First-principles data

According to HSE06 on r2SCAN geometries, an O atom (bonded to 2 Ga and 1 Zn; 3.28 Å from the defect) at an O vacancy holding one H (charge -1; as H on metal; the missing O was bonded to 3 Ga; nearest metals Ga at 1.8 Å, Ga at 1.8 Å, Ga at 1.9 Å, Zn at 3.6 Å and Ga at 3.6 Å) in Ga-Zn-O in the amorphous phase (Ga:Zn at. ratio 5:1) (remark: such values missed their lab check; a learned potential made the glass; metals trap two of the electrons) has a quadrupole coupling C_Q of ¹⁷O of 4.38 MHz.
At the PBEsol on HSE06 geometries level, substitutional phosphorus on the carbon site next to substitutional vanadium on the silicon site in 4H-silicon carbide (P63mc) (4H polytype, charge 0, spin 1, on the quasi-cubic site of C and the quasi-cubic site of Si, about C3v symmetry, nucleus: C with 3 Si at 1.84 Å and 1 V at 1.99 Å, 1.99 Å from the atom with the most spin, mean of 3 alike) shows an isotropic ¹³C hyperfine coupling a of -8.32 MHz, an axial ¹³C hyperfine coupling b (A∥ = a + 2b) of 1.66 MHz and a net spin on the atom (in its Voronoi cell) of 0.021 electrons.
According to PBEsol, the band of the Hf-O stretch of O bonded to Hf and Mo (mixed with the antisymmetric Hf-O stretch of OH bonded to two Hf; one mode per cell) at the reacting site after the step O-H* + MoO2Cl2 → O-MoO2Cl* + HCl on hydroxylated monoclinic HfO2(001), with 7.6 bridging OH per nm² (1.1 nm² cell) (remark: not checked against measurements; the product may have lower forms; less sure, as it couples to atoms that were held; rough, from few k-points) has an infrared intensity (per cell, summed over both in-plane directions) of 9.2 km/mol.
According to r2SCAN + one-dimensional multiphonon theory with HSE06 coupling, Mn_Al in wurtzite aluminum nitride (total spin moment of 2 μB in the +2 charge state and 3 μB in the +1 charge state) (remark: the carrier changes its orbital on the way; other routes probably dominate; such values missed their lab check badly, and real capture can be far faster) has a direct multiphonon capture cross-section at 300 K (hole capture at charge +1) of 8.3e-22 cm².
At the HSE06 level, Au_Al in corundum (alumina) (charge 0, spin 1, about C3 symmetry, nucleus: Au with 6 O at 2.06 to 2.16 Å, part of the defect and with the most spin) (remark: transition-metal guests' couplings missed their lab check; the orbital term is left out, and may be large) shows an isotropic ¹⁹⁷Au hyperfine coupling a of -149 MHz and an axial ¹⁹⁷Au hyperfine coupling b (A∥ = a + 2b) of -1.61 MHz.
At the PBEsol level, orthorhombic Pca2₁ Hf0.5Zr0.5O2 ((011) film with εxx = εyy = -3% in the film plane, one Hf16Zr16O64 SQS supercell, homogeneous reversal via space group Pbcm, O atoms traversing the cation planes) (remark: the same calculation in r2SCAN+rVV10 missed its lab check; real films switch at far lower fields) shows an intrinsic coercive field from the path's steepest slope (forward) of 17.3 MV/cm and an intrinsic coercive field from the path's steepest slope (backward) of 19.2 MV/cm.
According to r2SCAN+rVV10, the ligand transfer O* + COF2 → O-COF* + F*, which hands F to a top Ga atom (originally bonded to 3 O) on Ga2O3(010) (β phase, bare surface) (1.37 nm^2 surface supercell) (remark: not checked against measurements; the surface is metastable, as it has a lower form) has an adsorption energy before reaction (negative if bound) of -0.90 eV and a reaction energy (from the separated reactants to the product) of -3.65 eV.
At the RPBE//rev-vdW-DF2 level, decomposition of adsorbed SiH(CH3)3 to adsorbed SiH(CH3)2 and adsorbed CH3 on Ru(0001) with 11.8 preadsorbed F atoms per nm² (cell cross-section 1.02 nm^2) (remark: only an estimate, as no saddle converged) shows an energy of the transition state relative to the gas-phase reactant of 3.03 eV.
At the DD-PBE0 on HSE06 geometries level, the (Al_Si + V_O) complex in zircon (ZrSiO4) (0 charge state, S = 1/2, symmetry close to Cs) shows a net spin on all the Al atoms of 0.40 electrons, a net spin on all the O atoms of 0.30 electrons, a net spin on all the Si atoms of 0.01 electrons and a net spin on all the Zr atoms of 0.30 electrons.
According to r2SCAN, an O atom (neighbours Zn at 2.02 Å (which has 4 O), In at 2.15 Å (6 O), Zn at 2.16 Å (4 O), In at 2.26 Å (6 O); 3.03 Å from the defect) at interstitial H (charge -1; as H on metal; nearest metals Zn at 1.6 Å, Zn at 2.2 Å, Zn at 2.7 Å, In at 2.8 Å and Zn at 3.0 Å) in In-Zn-O in the amorphous phase (In:Zn at. ratio 2:1) (remark: such values missed their lab check; a learned potential made the glass; usually not the lowest form at this charge; includes a lasting rearrangement of the glass) has a quadrupole coupling C_Q of ¹⁷O of 3.64 MHz and a field-gradient asymmetry η of 0.44.
According to PBEsol on HSE06 geometries, the (La_Zr + W_Hf) complex in HZO (HfZrO4) (Pc) (polar orthorhombic phase, Hf and Zr in alternate (001) planes, charge -1, spin 1, about C1 symmetry, nucleus: Hf with 7 O at 2.02 to 2.26 Å, 3.47 Å from the atom with the most spin) has a net spin on the atom (in its Voronoi cell) of 0.005 electrons.
At the harmonic transition-state theory on optB88-vdW//rev-vdW-DF2 level, the reaction Ir(Me-amd)(CO)2* → Ir(CO)2* + Me-amd* on Ir(111) precovered with 15.5 Zn per nm² (1.61 nm² cell, Me-amd: N,N'-dimethylacetamidinate) (remark: the same calculation in rev-vdW-DF2 missed its lab check on clean surfaces' barriers; DFT didn't follow the whole path; may be too fast, as any rise to the separated fragments isn't counted) shows a log10 of the forward rate constant in s⁻¹ (200 °C) of 8.8, a log10 of the forward rate constant in s⁻¹ (300 °C) of 9.5, a log10 of the forward rate constant in s⁻¹ (400 °C) of 10.0 and a log10 of the reaction probability per collision from the gas (300 °C) of 0.0.